Calculated properties

PBEsol run on AgCu2Sn in Cmcm, no. 63 finished: lowest optical phonon at the zone centre (negative if imaginary) = 25.11 cm⁻¹